r2SCAN run on Al1 Ge2 Hf3 La1 O18 Sr5 (No. 8), (110)-oriented surface, against: GaN (remark: from the mean of two unlike faces) finished: semilocal ionisation energy = 6.15 eV, semilocal electron affinity = 1.27 eV
r²SCAN+rVV10 run on molybdenite (molybdenum disulfide) (No. 194), (0001)-oriented surface finished: surface energy = 0.19 J/m²
r²SCAN+rVV10 run on Po1 Te5 Y4 (No. 8) finished: density = 5.72 g/cm³, energy above competing phases = 1 meV/atom, cohesive energy = 4.86 eV/atom
r²SCAN+rVV10 run on Br4 Nb3 Se8 (No. 2) finished: mean surface energy of the equilibrium shape = 0.20 J/m², share of the equilibrium shape on its main form of face = 36 %, flatness of the equilibrium shape = 1.56, elongation of the equilibrium shape = 1.5, sphericity of the equilibrium shape = 0.84, formation energy of a 5 nm particle = -0.747 eV per atom
HSE06 run on ordered Ba₀.₂Ca₀.₈Te (No. 194) finished: calculated least direct gap = 3.08 eV, calculated band gap with spin-orbit coupling = 1.87 eV
r2SCAN run on B2 O2 S1 (No. 193) finished: calculated band gap = 4.70 eV
r2SCAN run on nickel(II) telluride (NiTe) (No. 160) finished: energy of formation = -0.19 eV per atom [experiment: NiTe (NiAs type, P63/mmc): formation enthalpy -37.6 kJ/mol (298 K)]
r2SCAN run on Ni2 Sn1 Zr2 (No. 136) finished: density = 8.16 g/cm³, energy above competing phases = 37 meV/atom, cohesive energy = 5.39 eV/atom, states at Fermi level = 0.54 per eV per atom